First-principles data

Ca2NiAl3 (P63/mmc) by r2SCAN → rigidity modulus 47.1 GPa, modulus of elasticity in tension 115 GPa, Poisson's ratio ν 0.22, mass density 3.14 g/cm3, bulk modulus 68.9 GPa, elastic anisotropy index Aᵁ 0.04
γ-Au5Zn8 by r2SCAN → rigidity modulus 46.8 GPa, modulus of elasticity in tension 125 GPa, Poisson's ratio ν 0.33, mass density 12.4 g/cm3, bulk modulus 126 GPa, elastic anisotropy index Aᵁ 0.01
ordered Ta0.5Nb2.5Pt (No. 115) by r2SCAN → rigidity modulus 92.1 GPa, modulus of elasticity in tension 242 GPa, Poisson's ratio ν 0.32, mass density 12.4 g/cm3, bulk modulus 220 GPa, elastic anisotropy index Aᵁ 0.66
V32N3 (P2/m) by r2SCAN → rigidity modulus 57.0 GPa, modulus of elasticity in tension 157 GPa, Poisson's ratio ν 0.37, mass density 6.30 g/cm3, bulk modulus 208 GPa, elastic anisotropy index Aᵁ 0.53 [experiment: V16N1.5 (alloy, tetragonal, P42/mnm): density 6 g/cm³ (X-ray density, X-ray diffraction)]
CsSb(SO4)2 (No. 19) by r2SCAN → rigidity modulus 12.6 GPa, modulus of elasticity in tension 31.8 GPa, Poisson's ratio ν 0.26, mass density 3.88 g/cm3, bulk modulus 19.7 GPa, elastic anisotropy index Aᵁ 1.0
SrAu2GaAl (No. 129) by r2SCAN → rigidity modulus 29.7 GPa, modulus of elasticity in tension 79.3 GPa, Poisson's ratio ν 0.33, mass density 9.01 g/cm3, bulk modulus 79.4 GPa, elastic anisotropy index Aᵁ 0.56
HoFe4Al8 (No. 139) by r2SCAN → rigidity modulus 90.0 GPa, modulus of elasticity in tension 216 GPa, Poisson's ratio ν 0.20, mass density 5.31 g/cm3, bulk modulus 120 GPa, elastic anisotropy index Aᵁ 0.27
K3SmAs2S8 (No. 15) by r2SCAN+rVV10 → rigidity modulus 10.8 GPa, modulus of elasticity in tension 27.2 GPa, Poisson's ratio ν 0.27, mass density 2.96 g/cm3, bulk modulus 18.0 GPa, elastic anisotropy index Aᵁ 0.71